First-principles data

[optB88-vdW] MnZnGa (P4/nmm): magnetic moment per atom = 0.8 μ_B/atom
[PBEsol] BeAg2Br4 (I-42m, #121): lowest zone-center optical phonon frequency (negative if imaginary) = 23.54 1/cm, average high-frequency dielectric constant = 3.908, directionally averaged long-wavelength refractive index = 1.977, birefringence Δn (ne − no) = -0.004
[r2SCAN] LiGaSTe (Cc, #9): elastic Debye temperature θD = 246.6 K
[HSE06] Ta2TiSi2C5 (P3m1, #156), -4.5% isotropic strain within the (11-20) plane: D(E) averaged from about 0.2 eV below to about 0.2 eV above EF = 0.145 states/eV per atom, elastic strain energy = 60.15 meV/atom, mean in-plane stress σ∥ (positive = tensile) = -16.05 GPa
[PBEsol] B3AlPSb3 (R3m, #160): lowest zone-center optical phonon frequency (negative if imaginary) = 42.64 1/cm
[r2SCAN] CaGa3Al (I4mm, #107): D(E) averaged from about 0.2 eV below to about 0.2 eV above EF = 0.172 states/eV per atom
[r2SCAN] Nb3B2 (P4/mbm), on the lattice of V3B2: basal-plane resistivity due to electron-phonon scattering at room temperature = 6.357 μΩ cm, c-axis electron-phonon resistivity at room temperature = 3.900 μΩ cm, λ = 0.218, electron mean free path (EMFP) at room temperature = 21.89 nm
[GW (G₀W₀@r²SCAN)] Sc3Al2N5 (R-3m, #166), +3% isotropic strain within the (0001) plane: calculated band gap = 1.6 eV
[PBEsol] V3W (Cmcm, #63): cell volume per atom = 14 Å3/atom
[PET-OMAD-S (machine-learned potential)] Zr4RhGe (I422, #97): formation energy per atom = -0.6 eV atom⁻¹
[PBEsol] AlV3O6 (R3, #146) (remark: not the ground state): magnetic moment per atom = 0.6 μ_B/atom
[r2SCAN] Cu2InAlSSe3 (P1, #1) (remark: without LO-TO splitting): maximum zone-center phonon frequency (no LO-TO splitting) = 403 1/cm